| Crystal | Space group | Method | Volume [Å³ per atom] |
|---|---|---|---|
| YScSi3 | Pmma | r2SCAN | 18.9 |